First-principles data

| formula | symmetry | system | theory | work function φ [eV] |
|---|---|---|---|---|
| CsCl-type ScAu (110) | - | 9.5 Å thick film | r2SCAN+SOC | 3.73 |
| Sn2Se3 | R-3m | sheet, 2 layers | r2SCAN+D3(BJ) | 5.03 |
| Y5Ru4Ni | P4/mmm | (101) surface, 9.9 Å film | hybrid DFT (HSE06) | 3.23 |
| Ti5Ru | P4/mmm | (110) surface, 4.3 Å film | DFT (r2SCAN) | 4.12 |